Simulation summary

At the RPBE//rev-vdW-DF2 level, the reaction Ru(dmbd)(CO)2* → Ru(dmbd)(CO)* + CO* on Ru(10-15) (dmbd: 2,3-dimethylbutadiene) (remark: a bond is so stretched that an adsorbate may be little more than its pieces; the barrier may be far too high, as the path may not begin at the reactant's lowest pose; the path may not begin at the reactant's pose) shows an activation energy from the adsorbed reactant of 0.45 eV. At the RPBE//rev-vdW-DF2 level, the reaction CCHCHCC* → CHCHCC* + C* on Mo(111) (remark: a much lower path may exist) shows an activation energy from the adsorbed reactant of 1.26 eV.